Calculated properties

formula	symmetry	system	method	remark	result
4H-SiC	P6$_3$mc	V$_\text{C}$, 4H polytype, charge -1, spin 1/2, on the quasi-cubic site of C, about Cs symmetry, nucleus: C with 4 Si at 1.87 to 1.93 Å, 1.93 Å from the atom with the most spin, mean of 2 alike	HSE06	-	¹³C Fermi contact term a 40.6 MHz; dipolar ¹³C hyperfine coupling constant T (A∥ = a$_{iso}$ + 2T) 4.98 MHz; spin-up minus spin-down electron count in the atom's Voronoi cell 0.058 electrons; s contribution to the site's PAW-sphere spin magnetisation 0.006 electrons; l = 1 component of the spin population in the atom's PAW sphere 0.025 electrons
cubic diamond (C)	-	V$_\text{C}$, charge -2, spin 1, about C3v symmetry, nucleus: C with 4 C at 1.50 to 1.56 Å, 1.5 Å from the atom with the most spin, mean of 6 alike	r2SCAN on HSE06 geometries	in a test radical the isotropic part was over 25% off the all-electron value	¹³C Fermi contact term a -7.54 MHz; dipolar ¹³C hyperfine coupling constant T (A∥ = a$_{iso}$ + 2T) 0.99 MHz